Simulation summary

At the optB88-vdW//rev-vdW-DF2 level, AlH2I* → AlHI* + H* over the clean Al-terminated D023-ZrAl3(110) surface (remark: this method puts whole depositions too far uphill) shows a reaction energy at infinite separation of the adsorbed species of 0.22 eV. According to HSE06 on r²SCAN geometries, an H atom (of a hydroxyl; nearest O at 0.986 and 1.74 Å; its O has Ga at 1.86 Å (which has 4 O), In at 2.26 Å (5 O)) at interstitial H (charge -1; as a hydroxyl; nearest metals Ga at 2.4 Å, In at 2.7 Å, Ga at 2.8 Å, Ga at 3.1 Å and Ga at 3.2 Å) in amorphous In-Ga oxide (In:Ga = 1:2) (remark: such values missed their lab check, which had only other elements; a learned potential made the glass; metals trap two of the electrons, and in HSE06 such forms are almost never as stable as charge +1; includes a lasting rearrangement of the glass) has a C_Q(²H) of 0.232 MHz and an asymmetry ηQ of the quadrupole coupling tensor of 0.09. At the r²SCAN ΔSCF level, a Ga atom (neighbours O at 1.79, 1.86, 1.87 and 1.92 Å; nearest metal In at 3.02 Å; 3.35 Å from the defect) at interstitial H (charge +1; as a hydroxyl; nearest metals Ga at 2.4 Å, Ga at 2.6 Å, Ga at 2.8 Å, In at 3.1 Å and Zn at 3.1 Å) in amorphous In-Ga-Zn-O (In:Ga:Zn = 2:1:1) (remark: not checked against measurements; a learned potential made the glass; without the cell's charged background, about 0.2 eV higher per unit of positive charge) shows a XPS chemical shift ΔEb of the Ga 2p level relative to its mean in the defect-free film of 0.09 eV. At the harmonic transition-state theory on rev-vdW-DF2 level, the SiBr2I2* → SiBr2I* + I* elementary reaction on Si-terminated ZrSi2 ((021) facet, axes c < a < b) (remark: this method missed its lab check on barriers) shows a log10 of the forward rate coefficient in s⁻¹ at 200 °C of 12.4, a log10 of the forward rate coefficient in s⁻¹ at 300 °C of 12.4, a log10 of the forward rate coefficient in s⁻¹ at 400 °C of 12.4, a log10(k_rev/s⁻¹) at 300 °C, per site at unit coverages of -3.5 and a log10 of the reactive sticking coefficient at 300 °C of 0.0.